(101)-oriented alpha-cristobalite SiO2 with 4.9 Q3 Si-OH surface sites per nm², band of the bend of OH bonded to Si (the lower in wavenumber of 2 such; one mode per cell) at the reacting site before the step O-Ru(C5H5)* + H2O → O-Ru(OH)* + CpH (earlier: RuCp2 binds at O-H and loses Cp as CpH), slab model with a cell area of 1.6 nm²
functional: r2SCAN+rVV10
portion of the band attributable to the stated motion: 48 %